Simulation summary

Formula  Space group  Theory  Formation energy [eV/atom]
SrMg3Ag2  P6/mmm  rev-vdW-DF2  -0.22